Computed values

HSE12s run on tetragonal In2Ga2AlSb5 (indium gallium aluminum antimonide) (I-4m2, tetragonal), (100) face, 6.7 Å slab finished: calculated VBM–CBM gap = 0.43 eV